Calculated properties

surface obtained by adding 5.1 F atoms per nm² to bare Mo(100), recoil ejection of F from the surface, F recoil perpendicular to and away from the surface, outermost site, 2 F–Mo surface bonds, cell area 0.79 nm², 0 K by r2SCAN molecular dynamics (remark: not checked against measurements; r2SCAN probably overstates the slab's magnetism) => est. post-escape outward K.E. of F (recoil energy 8.267 eV) 2.46 eV
initially bare cubic TaN(100), then modified (added F: 2.6 per nm²), recoil ejection of F from the surface, kick along the outward normal to the F atom, which has 1 F-Ta bond to the surface and is outermost, 0.77 nm² cell at 0 K by r2SCAN molecular dynamics (remark: not checked against measurements; the fragment may still share charge with the slab where its flight was stopped) => est. post-escape outward K.E. of F (recoil energy 6.326 eV) 0.22 eV